We ran r2SCAN on a Zn atom (neighbours O at 1.94, 1.95, 1.95 and 2.26 Å; nearest metal Zn at 3.15 Å; 2.22 Å from the defect) at an O vacancy (charge +2; the missing O was bonded to 2 Ga and 1 Zn; nearest metals Ga at 2.1 Å, Zn at 2.2 Å, Ga at 2.6 Å, Zn at 3.0 Å and In at 3.2 Å) in InGaZnO4 in the amorphous phase (remark: not checked against measurements; a learned potential made the glass; without the cell's charged background, about 0.2 eV higher per unit of positive charge; with the core hole its sign may differ) and found that its initial-state Zn 1s binding-energy shift (relative to its element's mean in the defect-free film) is 0.09 eV and its initial-state Zn 1s binding-energy shift (relative to the same atom without the defect) is 0.62 eV. We ran r2SCAN on substitutional N on the O site in amorphous In-Zn-O (In:Zn = 5:1) (in place of an O atom that had three In neighbors at 2.06, 2.13 and 2.24 Å, Fermi level at the bottom of the conduction band, with 1/2 N2 and 1/2 O2 as references) (remark: a learned potential made the glass; not checked against measurements, and a related check on crystals missed; one site in one model; in a larger cell the conduction band may take its electrons) and found that its formation energy (charge -1) is 4.76 eV.